{"compound": "Y solute at the Σ11 (332)/[1-10] symmetrical tilt grain boundary of bcc Mo", "system": "one solute per 0.93 nm² of boundary area", "method": "DFT-r2SCAN", "remark": "this method missed its lab check", "minimum segregation energy over all sites, relative to a substitutional site in bulk Mo (negative if bound) [eV]": -1.52}